DFT results

pristine Mo(110) compared with an amorphous Si₃N₄ surface carrying 4.3 NH₂ and 4.3 NH groups per nm², initial uptake of tricarbonyl(cycloheptatriene)molybdenum after the inhibitor 3-hexyne (100 Pa; a layer with a one-molecule gap in each cell wherever it stays), precursor at 10 Pa
functional: transition-state theory on optB88-vdW//r2SCAN+rVV10 (no better than guessing on published processes)
remark: r2SCAN+rVV10 missed its lab check on sticking probabilities; first steps on ideal surfaces, not a film's selectivity; one patch of a glass that a learned potential made; the slab has a lower form; this approach missed its lab check on selectivity; uptake on Mo(110) is rough
log10 of the ratio of the uptake rate on Mo(110) to that on Si₃N₄ at 150 °C: 12.3
log10 of the ratio of the uptake rate on Mo(110) to that on Si₃N₄ at 250 °C: 11.0
log10 of the ratio of the uptake rate on Mo(110) to that on Si₃N₄ at 350 °C: 9.8